Computed values

## low-density a-InGaZnO4 (ρ = 4.75 g/cm³), O atom (bonded to 2 In, 1 Ga and 1 Zn at 1.90 to 2.30 Å), defect-free quenched configuration #2
LAK on r²SCAN geometries results
remark: such values missed their lab check; a learned potential made the glass
nuclear quadrupole coupling constant C_Q of ¹⁷O: -0.92 MHz